1. As adatom on free-standing monolayer 2H-WSe2: HSE (remark: the same atoms are lower as another defect; such sites, shapes and spins missed their lab check) z(As) − z(outer atomic plane), charge state q = 0 3.46 Å, net atomic charge of As from Bader analysis, charge state 0 0.01 e, μ_spin, net, at charge -1 0.0 μB, shortest As–Se bond length, charge state -1 2.24 Å, z(As) − z(outer atomic plane), charge state q = -1 2.23 Å, net atomic charge of As from Bader analysis, charge state -1 -0.25 e
2. an adatom of As on free-standing monolayer 2H-WS2: HSE (remark: such sites, shapes and spins missed their lab check) z(As) − z(outer atomic plane), charge state q = 0 3.59 Å, net atomic charge of As from Bader analysis, charge state 0 0.01 e, μ_spin, net, at charge -1 0.0 μB, shortest As–S bond length, charge state -1 2.10 Å, z(As) − z(outer atomic plane), charge state q = -1 2.12 Å, net atomic charge of As from Bader analysis, charge state -1 -0.06 e